First-principles data

Crystal & Space group & System & Theory & Surface energy [J/m²] \\
\hline
CuIn$_2$PSe$_2$(100) & I$\bar{4}$m2, #119 & 10.3 Å thick film & DFT (r2SCAN) & 0.58 \\